## CoWP(010) surface (space group Pnma), slab thickness = 5.6 Å
DFT-PBEsol results
mean nearest-neighbor separation: 2.256 Å
vertical distance between the film's topmost and bottommost nuclei: 4.137 Å
shortest interatomic distance d_min: 2.168 Å

## Ru3Ga(100) surface (space group I4/mmm), slab thickness = 7.4 Å
DFT-r2SCAN results
mean nearest-neighbor separation: 2.551 Å
vertical distance between the film's topmost and bottommost nuclei: 5.816 Å
shortest interatomic distance d_min: 2.508 Å

## orthorhombic MnCoSi(010) surface, slab thickness = 5.4 Å
DFT-PBEsol results
mean nearest-neighbor separation: 2.301 Å
vertical distance between the film's topmost and bottommost nuclei: 3.839 Å
shortest interatomic distance d_min: 2.205 Å

## TaNbN2 (space group P-6m2), (11-20) surface, 5.9 Å film
DFT-PBEsol results
mean nearest-neighbor separation: 2.060 Å
vertical distance between the film's topmost and bottommost nuclei: 4.361 Å
shortest interatomic distance d_min: 1.995 Å

## AlCl3 (space group C2/m), sheet, 3 layers
r2SCAN+D3(BJ) results
mean nearest-neighbor separation: 2.322 Å
geometric thickness (center to center of the outermost atoms): 14.37 Å
average interlayer spacing: 5.861 Å

## ZrTaIr2Si2(100) surface (space group Pmn21), slab thickness = 3.9 Å
DFT-PBE results
mean nearest-neighbor separation: 2.501 Å
vertical distance between the film's topmost and bottommost nuclei: 2.658 Å
shortest interatomic distance d_min: 2.378 Å

## In2Ga2AlP5(010) surface (space group Cm), slab thickness = 6.0 Å
DFT-r2SCAN results
mean nearest-neighbor separation: 2.379 Å
vertical distance between the film's topmost and bottommost nuclei: 4.557 Å
shortest interatomic distance d_min: 2.314 Å

## Li2AgCl3(010) surface (space group Immm), slab thickness = 5.2 Å
DFT-PBEsol results
mean nearest-neighbor separation: 2.494 Å
vertical distance between the film's topmost and bottommost nuclei: 2.978 Å
shortest interatomic distance d_min: 2.431 Å

## CoNi2Si6(100) surface (space group Immm), slab thickness = 3.8 Å
DFT (LDA) results
mean nearest-neighbor separation: 2.272 Å
vertical distance between the film's topmost and bottommost nuclei: 2.011 Å
shortest interatomic distance d_min: 2.268 Å

## wurtzite InN(11-20) surface (space group P63mc), slab thickness = 5.4 Å
DFT-PBE results
mean nearest-neighbor separation: 2.114 Å
vertical distance between the film's topmost and bottommost nuclei: 3.674 Å
shortest interatomic distance d_min: 2.086 Å

## CuZnSn(110) surface (space group Fmmm), slab thickness = 6.8 Å
DFT-PBE results
mean nearest-neighbor separation: 2.584 Å
vertical distance between the film's topmost and bottommost nuclei: 5.860 Å
shortest interatomic distance d_min: 2.509 Å

## MgGeO3(001) surface (space group C2/m), slab thickness = 11.9 Å
DFT-PBE results
mean nearest-neighbor separation: 1.875 Å
vertical distance between the film's topmost and bottommost nuclei: 10.33 Å
shortest interatomic distance d_min: 1.810 Å